[harmonic transition-state theory on optB88-vdW//rev-vdW-DF2] the reaction Ru(cymene)* → Ru(cyclo[C(C(CH3)2)CHCHC(CH3)CHCH])* + H* on Ru(10-11), cymene: p-cymene (remark: the same calculation in rev-vdW-DF2 missed its lab check on barriers; an adsorbate's ring lies on the surface, and has nearly left its metal): log10 of the backward rate constant in s⁻¹ (300 °C, per site at unit coverages) = 1.4